PBE run on GdHS in P63/mmc finished: mass density = 6.71 g/cm^3, decomposition energy (negative if stable) = -115 meV per atom, atomisation energy per atom = 4.55 eV atom⁻¹
r2SCAN+rVV10 run on AgTcCl6 in Pc finished: maximum magnetic moment on an individual atom = 1.86 μB, μ0M = 0.00 T, E(lowest non-FM order) − E(FM) = -14 meV per magnetic atom